DFT results

r2SCAN+U gives AgNiF3 in Cmcm an elastic constant (C44) of 28.3 GPa, an elastic constant (C55) of 19.3 GPa and an elastic constant (C66) of 16.9 GPa.